Simulation summary

## RuAgSb6 in C2/m
r2SCAN+rVV10 results
computed E_gap: 0.00 eV

## AgCrZrS4 in P2
r2SCAN results
Cr–S nearest-neighbor distance: 2.43 angstrom
Zr–S nearest-neighbor distance: 2.51 angstrom
Ag–S nearest-neighbor distance: 2.57 angstrom